First-principles data

Q: What does GGA-PBE give for cubic barium tin titanium oxide (Ba₂SnTiO₆) [Fm3̄m]?
A: The lowest optical-branch frequency at the BZ center (negative for an imaginary mode) is 115.2 1/cm, the mean clamped-ion dielectric constant is 5.334, the long-wavelength refractive index n∞ averaged over polarisation directions is 2.309 and the refractive index difference ne − no is 0.000.

Q: What does HSE06@PBE give for tetragonal Mg₃ZnS₂Se₂ [I4/mmm] (+1.5% strain applied along the [100] axis)?
A: The calculated bandgap energy is 1.0 eV.

Q: What does GGA-PBE give for rhombohedral chromium aluminum oxide (CrAl₃O₆) [R3] (1.5 GPa)?
A: The cell volume per atom is 9 Å³ per atom.

Task: estimate the DFT-LDA result for orthorhombic Ga₃P₂N [Cmc2₁].
Answer: reciprocal of the direction-averaged inverse hole effective mass 0.488 m_0